First-principles data

With r2SCAN+rVV10, we obtain for a random alloy of Pb0.75Sn0.25O in P4/nmm a volume of 19.2 Å³ per atom. Calculations on Ca4S3 in R-3m, No. 166 with r2SCAN+rVV10 yield a volume of 25.8 Å³ per atom.